DFT results

[r2SCAN+U] wurtzite CoO in P63mc: theoretical least direct gap = 1.33 eV
[r2SCAN with the gap of HSE06, with independent particles] Li4IrO4 in I4/m: film's extinction coefficient k at 365 nm = 0.15, film's refractive index n at 365 nm = 2.25